Formula & Symmetry & Case & Method & Interatomic distance d_Be–N from the defect Be, averaged over 2 adjacent N atoms [Å] & Total magnetic moment (spin contribution) [Bohr magnetons] \\
\hline
wurtzite AlN & P63mc & Be on Al's site next to Ge on Al's site, charge +1, C1 symmetry & r²SCAN & 1.705 & 1 \\